{"formula": "NbSn4S6Se4", "sg": "P3m1", "case": "Bi substituting for Se (site 3 of 4), 1 in 12", "xc": "r2SCAN+D3(BJ)", "average distance from the dopant site to its 3 nearest neighbors [Å]": 2.862, "relative change in volume per atom [%]": 2.191}
{"formula": "CaNi4O8", "sg": "R-3m", "case": "Si substituting for O (site 1 of 2), 1 in 16", "xc": "DFT (r2SCAN)", "remark": "doubtful: a label or description may not fit the structure that was computed", "average distance from the dopant site to its 3 nearest neighbors [Å]": 1.724, "relative change in volume per atom [%]": -2.325}
{"formula": "Pb₃O₄", "sg": "#135", "case": "Mo incorporated on the Pb sublattice (3-fold site), substituted fraction x = 1/12", "xc": "DFT (r2SCAN)", "average distance from the dopant site to its 3 nearest neighbors [Å]": 1.763, "relative change in volume per atom [%]": 5.042}
{"formula": "smirnite (Bi₂TeO₅)", "case": "Al incorporated on the Te sublattice, substituted fraction x = 1/4", "xc": "r2SCAN+D3(BJ)", "average distance from the dopant site to its 3 nearest neighbors [Å]": 1.766, "relative change in volume per atom [%]": -5.521}
{"formula": "beta-GaS", "sg": "#194", "case": "Zn incorporated on the S sublattice, 25% Zn doping", "xc": "r2SCAN+rVV10", "average distance from the dopant site to its 3 nearest neighbors [Å]": 2.448, "relative change in volume per atom [%]": -3.675}
{"formula": "TaSe2", "case": "Te substituting for Se in a sheet, 1 in 24", "xc": "DFT (r2SCAN)", "average distance from the dopant site to its 3 nearest neighbors [Å]": 2.842}
{"formula": "RuB₂", "sg": "#59", "case": "Ga incorporated on the B sublattice, 12.5% Ga doping", "xc": "DFT (r2SCAN)", "remark": "doubtful", "average distance from the dopant site to its 3 nearest neighbors [Å]": 2.114}
{"formula": "Bi4Si3O12", "sg": "I-43d", "case": "Au substituting for Bi, 1 in 8", "xc": "hybrid DFT (HSE06)", "average distance from the dopant site to its 3 nearest neighbors [Å]": 1.988, "relative change in volume per atom [%]": -1.772}
{"formula": "CoCuAl3", "sg": "R3m", "case": "Pb substituting for Al (next to 3 Co), 1 in 21", "xc": "DFT-PBEsol", "average distance from the dopant site to its 3 nearest neighbors [Å]": 2.510, "relative change in volume per atom [%]": 5.072}
{"formula": "InAsS3", "sg": "Pnma", "case": "Si substituting for As, 1 in 8", "xc": "r2SCAN+D3(BJ)", "average distance from the dopant site to its 3 nearest neighbors [Å]": 2.225, "relative change in volume per atom [%]": 0.084}
{"formula": "HfSnSSe₃", "sg": "#1", "case": "Sb incorporated on the Se sublattice (site 2 of 3), substituted fraction x = 1/18", "xc": "rVV10", "remark": "doubtful: a label or description may not fit the structure that was computed", "average distance from the dopant site to its 3 nearest neighbors [Å]": 2.712}